Calculated properties

Within HSE06, yttrium replacing hafnium complexed with tungsten replacing hafnium in m-hafnium(IV) oxide (charge 0, spin 1/2, about C1 symmetry, nucleus: Hf with 7 O at 2.04 to 2.33 Å, 3.42 Å from the atom with the most spin) (remark: hardly checked against measurements for such a metal; the isotropic part lacks core polarization) is found to have a ¹⁷⁷Hf isotropic hyperfine parameter a_iso of 7.36 MHz and a ¹⁷⁷Hf anisotropic hyperfine parameter b (A∥ = a + 2b) of 0.77 MHz.